BAs:Sn (F-43m, [Sn] = 1.1×10²¹ cm⁻³, 3.12% of the B sublattice), neutral dopants in a periodic supercell, undoped r2SCAN lattice parameters, without SOC by r²SCAN (remark: not checked against measurements) => height of the Fermi level above the conduction band bottom in the undoped crystal with the same free-electron density and a uniform neutralising background 0.301 eV
second transition state in the aqueous oxidation of the Si-Si bond of SiH-Si at a corner of a ten-atom cage cut from silicon and capped with H, as on a (111) face (a cluster model of silicon) by ClO⁻, 3 further explicit waters, etchant at 1 mol/L, multistep oxidation; at this point: Si-O forms, Si-Si breaks and O-Cl breaks by B3LYP-D4/C-PCM => Si–Si(leaving group) distance 2.437 angstrom, magnitude of the imaginary frequency ν‡ 334 cm⁻¹, length of the partially formed Si-O bond 2.632 angstrom, ∠(incoming group···central atom–leaving group) 42 deg
amorphous In-Ga-Zn-O (In:Ga:Zn = 4:1:1), H atom (of a hydroxyl; nearest O at 0.971 and 2.30 Å; its O has Ga at 1.93 Å (which has 5 O), In at 2.25 Å (6 O)) at interstitial H (charge +1; as a hydroxyl; nearest metals Ga at 2.3 Å, Ga at 2.6 Å, In at 2.7 Å, Zn at 3.2 Å and In at 3.2 Å) by r²SCAN (remark: such values missed their lab check, which had only other elements; a learned potential made the glass) => nuclear quadrupole coupling constant C_Q of ²H 0.283 MHz, quadrupolar asymmetry parameter η$_Q$ 0.08
SrF$_2$(111) surface, reaction Sr(CO)* + CO(g) → Sr(CO)2* at a top Sr atom (originally bonded to 7 F), simulation cell with a 1.29 nm² cross-section parallel to the surface by ωB97M-V//r2SCAN+rVV10 (remark: not checked against measurements; a state may be metastable) => energy change on ligand uptake 1.77 eV